HSE06@PBE gives Al3PAs2 (space group Cmc2_1) (-1.5% [010] uniaxial strain) a calculated E_gap of 2.26 eV.
PBE gives Pt3Se4S2 (space group R3) (-2% equibiaxial strain in (0001)) a calculated E_gap of 0.00 eV.
PBEsol gives Al8C3Ge3 (space group C2/m) (cell parameters taken from Al8C3Si3) a density of states within about 0.4 eV of the Fermi energy of 0.231 states/eV per atom.
LDA gives Zr2TiC (space group P6_3/mmc) (-0.8% equibiaxial strain in (0001)) a density of states within about 0.2 eV of the Fermi energy of 0.634 states/eV per atom.
MACE-MPA-0 (machine-learned potential) predicts that In7P5As2 (space group R3m) (remark: without LO-TO splitting) has a highest optical phonon frequency at Γ of 325 cm-1.
PBE predicts that ordered In0.25Al0.75Sb (space group R3m) has a calculated E_gap of 0.64 eV.
r2SCAN predicts that MoC (space group P6_3/mmc) (under 10 GPa) has a density of states within about 0.2 eV of the Fermi energy of 0.359 states/eV per atom and a ⟨v_F⟩ of 3.714 10⁵ m/s.
SevenNet-0+D3(BJ) (machine-learned potential) predicts that Lu4Ti3O12 (space group R-3) (-2% equibiaxial strain in (0001)) has a strain-induced change in total energy of 10.19 meV/atom and a mean in-plane stress σ_∥ (positive = tensile) of -7.419 GPa.
PBE gives HfTa2C3 (space group I4/mmm) (+0.8% uniaxial strain along [100]) a density of states within about 0.2 eV of the Fermi energy of 0.294 states/eV per atom, a strain-induced change in total energy of 1.046 meV/atom and a uniaxial stress σ (positive in tension) of 3.529 GPa.
PBEsol predicts that cubic PbHfO3 (space group Pm-3m) has a formation energy from the elements of -2.52 eV/atom.
revPBE+D3(BJ) predicts that Pb3C2Ge (space group P21) (remark: doubtful: it includes the strain energy of another functional's geometry) has a formation energy from the elements of 1.16 eV/atom.
PET-OMat-S+D3(BJ) (machine-learned potential) predicts that Na2CoGaO4 (space group C2/m) has a wavenumber of the lowest-lying optical phonon at the Brillouin zone centre (negative if imaginary) of 181.7 cm-1.